Simulation summary

## monoclinic Ca<sub>4</sub>Zn<sub>2</sub>Cd<sub>2</sub>AsP<sub>3</sub> (space group Pm, No. 6)
DFT-HSE06 results
average nearest-neighbor distance around P (CN = 7): 2.807 angstrom
average nearest-neighbor distance around As (CN = 7): 2.847 angstrom